First-principles data

Task: estimate the HSE06 result for hexagonal zirconium platinum silicide (ZrPt₃Si₂) [P6/mmm].
Answer: density of electronic states g(E) within roughly 0.2 eV on either side of the Fermi level 0.576 states/eV per atom, VRH shear modulus G 40.01 GPa, Young's modulus (Voigt–Reuss–Hill average) 112.9 GPa, elastic stiffness c11 243.6 GPa, elastic stiffness c12 181.1 GPa and elastic stiffness c13 173.6 GPa

Task: estimate the M06-SX result for trigonal ordered Sn₀.₅Ge₁.₅C [P3m1] (under 2.5 GPa).
Answer: density of electronic states g(E) within roughly 0.2 eV on either side of the Fermi level 0.105 states/eV per atom

Q: What does vdW-DF3-opt1 give for monoclinic tantalum aluminum silicide (Ta₃Al₂Si₄) [C2]?
A: The density of electronic states g(E) within roughly 0.2 eV on either side of the Fermi level is 0.201 states/eV per atom.

Task: estimate the r²SCAN result for tetragonal intermetallic ZnAu₂Al [P4/mmm].
Answer: density of electronic states g(E) within roughly 0.2 eV on either side of the Fermi level 0.215 states/eV per atom and Fermi-surface average of vF 13.55 10⁵ m/s